Simulation summary

According to r2SCAN meta-GGA, CuAl3O5 (space group P63/mmc) has a ΔEf of -2.58 eV/atom.

According to r2SCAN meta-GGA, Fe3Pd3Pt2 (space group C222) has a ΔEf of -0.23 eV/atom.

At the r2SCAN+rVV10 level, P3Ru2Ti (space group Pnma) (NSP calculation) shows a ΔEf of -0.81 eV/atom.

At the r2SCAN meta-GGA level, Hf3O5 (space group P63/mmc) shows a ΔEf of -3.29 eV/atom.

According to r2SCAN meta-GGA, Cu2IrO4 (space group P2/m) has a ΔEf of -0.80 eV/atom.

At the r2SCAN+rVV10 level, NbScSe4 (space group P1) shows a ΔEf of -1.29 eV/atom.

According to r2SCAN meta-GGA, NSc3Zr (space group C2/m) has a ΔEf of -0.86 eV/atom.

At the r2SCAN+U level, Cu3MgO12Si4 (space group Pmc21) shows a ΔEf of -2.40 eV/atom.

At the r2SCAN meta-GGA level, Ge3Ti (space group P21/m) shows a ΔEf of -0.24 eV/atom.

At the r2SCAN+rVV10 level, Bi2SbSe5 (space group P2/m) shows a ΔEf of -0.34 eV/atom.

According to r2SCAN meta-GGA, MoN4Y2 (space group I4/mmm) has a ΔEf of -1.18 eV/atom.

According to r2SCAN meta-GGA, BClK4N2 (space group P-1) has a ΔEf of -0.93 eV/atom.

At the r2SCAN+rVV10 level, Bi2WTe5 (space group C2) shows a ΔEf of -0.15 eV/atom.

At the r2SCAN+rVV10 level, BiCuInSe4 (space group P3m1) shows a ΔEf of -0.44 eV/atom.

At the r2SCAN meta-GGA level, F4Rh3 (space group P1) shows a ΔEf of -1.30 eV/atom.

At the r2SCAN meta-GGA level, ordered Co2Ge0.5Si0.5 (space group Pmn21) shows a ΔEf of -0.14 eV/atom.